According to LDA (VWN), the (001) surface of rock-salt InN (Fm-3m) (7.0 Å film) (remark: doubtful: it includes the strain energy of another functional's geometry) has a surface formation energy of 1.10 J/m².
According to DFT (PBEsol), Al₃N₅ScY (Imm2, orthorhombic) has a cell volume per atom of 10.3 Å^3/atom.